the study of a defect (r2SCAN+rVV10, against HSE06's band edges, with one trapped carrier's self-interaction removed) predicts that Tl on Zn's site in CdZn2Se3 in Cc has a defect's formation energy in mid-gap, under the growth that favours it of 0.50 eV and a defect's formation energy in mid-gap on its cheapest site, under the growth that favours it of 0.50 eV.
the study of a defect (r2SCAN+rVV10, against HSE06's band edges) predicts that Zn on In's site in InAl3Sb4 in P-43m has a defect's formation energy in mid-gap, under the growth that favours it of -0.15 eV.
the study of a defect (r2SCAN, against HSE06's band edges, with one trapped carrier's self-interaction removed) predicts that Na_i in Al2Ge2O7 in C2/c has a defect's formation energy in mid-gap, under the growth that favours it of 0.48 eV and an interstitial's formation energy in mid-gap, from its element of -1.51 eV.
the study of a defect (r2SCAN, against HSE06's band edges) predicts that Cu_i in beta-bismuth tantalate has a defect's formation energy in mid-gap, under the growth that favours it of 1.50 eV and an interstitial's formation energy in mid-gap, from its element of 1.50 eV.
the study of a defect (r2SCAN+rVV10, against HSE06's band edges) predicts that Sb_Pt in PtPbBr6 in C2/c has a defect's formation energy in mid-gap, under the growth that favours it of 0.50 eV.
the study of a defect (r2SCAN+rVV10, against HSE06's band edges, with one trapped carrier's self-interaction removed) gives Na_Cd in BeCd4Te5 in I-4 a defect's formation energy in mid-gap, under the growth that favours it of 0.38 eV.
the study of a defect (r2SCAN+rVV10, against HSE06's band edges) predicts that Fe_Au in AuSr2P in P21/m has a defect's formation energy in mid-gap, under the growth that favours it of 1.71 eV.
the study of a defect (r2SCAN, against HSE06's band edges) gives Ni_i in chalcopyrite ZnGeSb2 a defect's formation energy in mid-gap, under the growth that favours it of 1.66 eV and an interstitial's formation energy in mid-gap, from its element of 1.13 eV.
the study of a defect (r2SCAN+rVV10, against HSE06's band edges) gives As_Si in SiSeS in P21/c a defect's formation energy in mid-gap, under the growth that favours it of 1.15 eV.
the study of a defect (r2SCAN, against HSE06's band edges) predicts that Fe_i in Zn3TeS2 in Cc has a defect's formation energy in mid-gap, under the growth that favours it of 2.41 eV and an interstitial's formation energy in mid-gap, from its element of 2.41 eV.
the study of a defect (r2SCAN+rVV10, against HSE06's band edges, with one trapped carrier's self-interaction removed) predicts that As_Te in ordered Mg0.4Cd0.6Te0.2S0.8 in I-4m2 has a defect's formation energy in mid-gap, under the growth that favours it of 0.43 eV and a defect's formation energy in mid-gap on its cheapest site, under the growth that favours it of 0.43 eV.
the study of a defect (r2SCAN+rVV10, against HSE06's band edges) predicts that interstitial Cl in AuO in C2/m has a defect's formation energy in mid-gap, under the growth that favours it of 2.52 eV and an interstitial's formation energy in mid-gap, from its element of 1.32 eV.
the study of a defect (r2SCAN, against HSE06's band edges, with one trapped carrier's self-interaction removed) gives In on Si's site in β-Si3N4 in P63/m a defect's formation energy in mid-gap, under the growth that favours it of 2.44 eV.
the study of a defect (r2SCAN+rVV10, against HSE06's band edges) predicts that F_i in tetradymite-type Bi2Te2Se has a defect's formation energy in mid-gap, under the growth that favours it of 1.10 eV and an interstitial's formation energy in mid-gap, from its element of -2.21 eV.
the study of a defect (r2SCAN, against HSE06's band edges) predicts that interstitial Fe in Ag3Sn2Ge3P6 in I-43m has a defect's formation energy in mid-gap, under the growth that favours it of 2.79 eV and an interstitial's formation energy in mid-gap, from its element of 1.69 eV.
the study of a defect (r2SCAN, against HSE06's band edges) gives Ti on Ta's site in monoclinic LaTaO4 in P21/c a defect's formation energy in mid-gap, under the growth that favours it of 0.33 eV.
the study of a defect (r2SCAN, against HSE06's band edges) gives Ni_i in ordered Cd0.25Zn0.75Se in P-43m a defect's formation energy in mid-gap, under the growth that favours it of 1.63 eV and an interstitial's formation energy in mid-gap, from its element of 1.63 eV.
the study of a defect (r2SCAN, against HSE06's band edges, with one trapped carrier's self-interaction removed) predicts that Li on Ge's site in Mg2GeO4 in Fd-3m has a defect's formation energy in mid-gap, under the growth that favours it of 5.23 eV.
the study of a defect (r2SCAN, against HSE06's band edges) predicts that Ir_Si in BeMgSi2P4 in I-4 has a defect's formation energy in mid-gap, under the growth that favours it of 2.97 eV and a defect's formation energy in mid-gap on its cheapest site, under the growth that favours it of 2.97 eV.
the study of a defect (r2SCAN, against HSE06's band edges) predicts that Fe_i in wurtzite gallium(III) nitride has a defect's formation energy in mid-gap, under the growth that favours it of 4.94 eV and an interstitial's formation energy in mid-gap, from its element of 4.86 eV.
the study of a defect (r2SCAN, against HSE06's band edges) gives Ir_Ge in chalcopyrite magnesium germanium arsenide a defect's formation energy in mid-gap, under the growth that favours it of 3.11 eV.
the study of a defect (r2SCAN, against HSE06's band edges) predicts that Sc_Al in Al2CO (aluminum monoxycarbide) in R-3m has a defect's formation energy in mid-gap, under the growth that favours it of -0.10 eV and a defect's formation energy in mid-gap on its cheapest site, under the growth that favours it of -0.10 eV.
the study of a defect (r2SCAN, against HSE06's band edges) predicts that N_O in pyrochlore scandium disilicate has a defect's formation energy in mid-gap, under the growth that favours it of 1.80 eV.
the study of a defect (r2SCAN, against HSE06's band edges) gives Co_Al in Al7YN8 in Cm a defect's formation energy in mid-gap, under the growth that favours it of 1.90 eV.